DFT results

With r2SCAN with spin–orbit coupling, we obtain for tetragonal ordered Cu3Ta0.5Nb0.5Te4 in P-4m2 a magnitude of the valence-band spin splitting of 0.00 meV, a spin-splitting energy ΔE (CB) of 0.00 meV and a spin-splitting parameter α of the conduction band of 0.08 eV Å.
Calculations on monoclinic AlAuS2 in C2/c with r2SCAN with spin–orbit coupling yield a magnitude of the valence-band spin splitting of 0.00 meV, a valence-band spin-splitting coefficient α of 0.00 eV Å, a spin-splitting energy ΔE (CB) of 0.00 meV and a spin-splitting parameter α of the conduction band of 0.00 eV Å.
With r2SCAN with spin–orbit coupling, we obtain for Nb2FeRuSb2 in Pm a magnitude of the valence-band spin splitting of 0.00 meV and a spin-splitting energy ΔE (CB) of 0.00 meV.
Calculations on monoclinic TiO2 in C2/m with r2SCAN with spin–orbit coupling yield a magnitude of the valence-band spin splitting of 0.00 meV, a valence-band spin-splitting coefficient α of 0.00 eV Å, a spin-splitting energy ΔE (CB) of 0.00 meV and a spin-splitting parameter α of the conduction band of 0.00 eV Å.